Calculated properties

Compound	System	Theory	Remark	Result
amorphous phase of In-Ga-Zn-O with 2:2:1 cation stoichiometry	O atom (bonded to 2 In and 1 Ga; 3.90 Å from the defect) at interstitial H (charge +1; as a hydroxyl; nearest metals Zn at 2.3 Å, In at 2.5 Å, Zn at 2.6 Å, In at 2.6 Å and In at 2.8 Å)	LAK on r2SCAN geometries	such values missed their lab check; a learned potential made the glass	quadrupole coupling C_Q of ¹⁷O 2.74 MHz
InGaZnO4 in the amorphous state	O atom (bonded to 1 Ga and 2 Zn; 3.44 Å from the defect) at an O vacancy (charge 0; the missing O was bonded to 1 Ga and 2 Zn; nearest metals Zn at 1.8 Å, Zn at 2.4 Å, Ga at 3.5 Å, Zn at 3.6 Å and Zn at 3.6 Å)	HSE06 on r2SCAN geometries	such values missed their lab check; a learned potential made the glass; it may ionize in a larger cell; includes a lasting rearrangement of the glass	quadrupole coupling C_Q of ¹⁷O 3.09 MHz
amorphous In-Zn mixed oxide with a molar In-to-Zn ratio of 1:1	O atom (bonded to 3 In and 1 Zn at 1.96 to 2.32 Å), defect-free, quenched sample 3	HSE06 on r2SCAN geometries	such values missed their lab check; a learned potential made the glass	quadrupole coupling C_Q of ¹⁷O 3.17 MHz
amorphous Ga-Zn mixed oxide with a molar Ga-to-Zn ratio of 1:2	O atom (bonded to 1 Ga and 2 Zn; 2.99 Å from the defect) at an O vacancy holding one H (charge -1; as H on metal; the missing O was bonded to 1 Ga and 3 Zn; nearest metals Zn at 1.5 Å, Zn at 1.6 Å, Zn at 1.8 Å, Zn at 2.0 Å and Zn at 3.3 Å)	LAK on r2SCAN geometries	such values missed their lab check; a learned potential made the glass; metals trap two of the electrons, and in HSE06 such forms are almost never as stable as charge +1; the sign means little, as η is near 1	quadrupole coupling C_Q of ¹⁷O -3.68 MHz
amorphous phase of In-Ga-Zn-O with 1:3:2 cation stoichiometry	O atom (bonded to 1 In and 2 Ga; 2.55 Å from the defect) at an O vacancy holding one H (charge -1; as H on metal; the missing O was bonded to 1 In, 1 Ga and 1 Zn; nearest metals Zn at 1.5 Å, Ga at 1.6 Å, In at 2.4 Å, Ga at 3.1 Å and Zn at 3.3 Å)	LAK on r2SCAN geometries	such values missed their lab check; a learned potential made the glass; the structure isn't a minimum in HSE06; metals trap two of the electrons, and in HSE06 such forms are almost never as stable as charge +1	quadrupole coupling C_Q of ¹⁷O 5.18 MHz
amorphous phase of In-Ga-Zn-O with 4:2:3 cation stoichiometry	O atom (bonded to 3 In and 1 Zn at 1.96 to 2.41 Å), defect-free, quenched sample 6	LAK on r2SCAN geometries	such values missed their lab check; a learned potential made the glass	quadrupole coupling C_Q of ¹⁷O 2.44 MHz
amorphous Ga-Zn mixed oxide with a molar Ga-to-Zn ratio of 1:1	O atom (bonded to 1 Ga and 2 Zn; 2.80 Å from the defect) at an O vacancy holding one H (charge +1; as H on metal; the missing O was bonded to 2 Ga and 2 Zn; nearest metals Zn at 1.6 Å, Zn at 1.9 Å, Ga at 3.1 Å, Zn at 3.1 Å and Ga at 3.2 Å)	r2SCAN meta-GGA	such values missed their lab check; a learned potential made the glass; includes a lasting rearrangement of the glass	quadrupole coupling C_Q of ¹⁷O 5.66 MHz; field-gradient asymmetry η 0.08
amorphous phase of In-Ga-Zn-O with 4:1:1 cation stoichiometry	O atom (bonded to 3 In and 1 Ga; 3.32 Å from the defect) at an O vacancy holding one H (charge -1; as H on metal; the missing O was bonded to 2 In and 2 Ga; nearest metals Ga at 1.8 Å, Ga at 2.2 Å, In at 2.3 Å, In at 2.3 Å and Ga at 3.4 Å)	r2SCAN meta-GGA	such values missed their lab check; a learned potential made the glass; the structure isn't a minimum in HSE06; it may ionize in a larger cell; metals trap two of the electrons, and in HSE06 such forms are almost never as stable as charge +1	quadrupole coupling C_Q of ¹⁷O -2.13 MHz; field-gradient asymmetry η 0.72